Formula & System & Theory & Remark & Result \\
\hline
post-reactive complex for CrO2Cl2 + AlI3 → CrO2ClI + AlClI2 (ligand exchange, gas phase) & S = 0 & PW6B95-D3(BJ)//ωB97X-D3(BJ) & not checked against measurements & 298 K enthalpy referenced to the isolated reactants -113.4 kJ mol⁻¹ \\
SiH3SiH* fragmentation step giving SiH3* + SiH* on a Ti5Si3(0001) slab with an Si/Ti mixed termination & - & rev-vdW-DF2 & the program warned about an electronic state; an earlier saddle may be higher & Si···Si distance in the TS, breaking bond 2.90 angstrom; abs(ν_imag) at the TS, rigid slab 40 cm^-1; net atomic Bader charges summed over the adsorbate in the transition state -0.92 e; E_ZPE(TS) − E_ZPE(IS) -0.03 eV \\
amorphous In-Ga-Zn oxide (In:Ga:Zn = 4:1:1) & metal atom (of those within 4 Å) whose 1s level changes most at interstitial H (charge +1) & LAK ΔSCF on r²SCAN geometries & not checked against measurements; a learned potential made the glass; without the cell's charged background, about 0.2 eV higher per unit of positive charge; some sites aren't minima in HSE06; some sites include a lasting rearrangement of the glass & Ga 2p XPS binding-energy shift from the element's average in the defect-free film (mean over 4 Ga-occupied sites) 0.18 eV; lower end of the range of Ga 2p binding-energy shifts ΔE_b at 4 Ga sites (zero at the Ga mean of the film without defects) -0.60 eV; Ga 2p core-level binding energy shift relative to the Ga average in the defect-free film (maximum over 4 sites where the atom is Ga) 0.62 eV; In 3d XPS binding-energy shift from the element's average in the defect-free film (mean over 22 In-occupied sites) 0.24 eV; lower end of the range of In 3d binding-energy shifts ΔE_b at 22 In sites (zero at the In mean of the film without defects) -0.39 eV; In 3d core-level binding energy shift relative to the In average in the defect-free film (maximum over 22 sites where the atom is In) 0.74 eV \\
Co substituting for Mo at the tetragonal MoSi2(110)/Ti-terminated TiN(111) coincidence interface & Γ = 1/0.71 atoms/nm², 4:9 interface supercell, twisted by 0.1°, TiN lattice strained 0.9% and 0.6% & r²SCAN & this method missed its lab check; an idealized interface, with no sites tried inside the TiN; the conductor would break within itself first & ΔW_sep per solute atom (Rice-Wang), solute on the TiN fracture surface, negative for embrittlement 2.16 eV; change in ideal work of separation per unit area on solute segregation, solute remaining on the TiN surface 0.49 J m⁻² \\